Computed values

InAlScYN₄ (No. 10) by GGA-PBEsol -> E_f -1.2 eV per atom
YScZr6Cu4 (I4mm) by HSE06 -> E_f -0.1 eV per atom
VCs₂OF₅ (No. 107) by r²SCAN -> E_f -3.1 eV per atom
CdInSbS (R3m) by GGA-PBEsol -> E_f -0.3 eV per atom
intermetallic Ta₈AgAu₃ (No. 1) by PET-OMat-S (machine-learned potential) -> E_f 0.0 eV per atom
ordered La₂CoSi₁.₅Ge₀.₅ (No. 8) by PET-OMat-S (machine-learned potential) -> E_f -0.6 eV per atom
intermetallic VPdAu (No. 107) by MACE-MPA-0 (machine-learned potential) -> E_f -0.1 eV per atom
intermetallic Sr₃Au₂SnPb₃ (No. 8) by r²SCAN -> E_f -0.6 eV per atom
intermetallic Pt₂Ni₅Al₇ (No. 10) by r²SCAN -> E_f -0.8 eV per atom
Ni3Cu2Al5 (Cmmm) by PET-OMat-S (machine-learned potential) -> E_f -0.5 eV per atom
Zr5AgSn3 (P63/mcm) by HSE06 -> E_f -0.6 eV per atom
Ca₃La₆BC₂Sn₃ (No. 12) by PET-OMAD-S (machine-learned potential) -> E_f -0.4 eV per atom